Formula	Case	Theory	Remark	Result
Sc single atom + V_Te(top) + V_Te(bottom), same column, in free-standing 1H-MoTe2 monolayer	-	r²SCAN+rVV10	this method missed its lab check; at its deepest site the atom has taken the place of one Mo, which it pushed off	binding energy at the most stable site, relative to the free atom (positive = bound) 4.88 eV; lowest-energy-site energy with respect to bulk scandium -0.68 eV; energy of the most strongly bound site measured from the adatom state on the pristine sheet -3.02 eV
hydroxylated monoclinic HfO2(001), with 7.6 bridging OH per nm²	surface Hf atom (bonded to 6 O, and to O of the adsorbate; 1.0 Å below the adsorbate-free surface's top heavy atom) beside the adsorbed product of the step O-Hf(NMe2)3* + H2O → O-Hf(NMe2)2(OH)* + HNMe2 (earlier: Hf(NMe2)4 binds at O-H and loses NMe2 as HNMe2), coverage 0.95 per nm²	r²SCAN on r²SCAN+rVV10 geometries	the product may have lower forms	net Bader charge of the hafnium atom in the ground state 2.66 e; Bader charge on Hf in the core-hole state, including the charge of the hole 2.81 e